Computed values

We ran HSE06+SOC on p-type carriers in Ag3In(PO4)2 (space group C2/m, no. 12) and found that its 300 K Seebeck coefficient when doped to 1e+18 carriers per cubic centimeter is 703 μV K⁻¹, its 300 K Seebeck coefficient when doped to 1e+19 carriers per cubic centimeter is 505 μV K⁻¹, its 300 K Seebeck coefficient when doped to 1e+20 carriers per cubic centimeter is 309 μV K⁻¹ and its 300 K Seebeck coefficient when doped to 1e+21 carriers per cubic centimeter is 128 μV K⁻¹.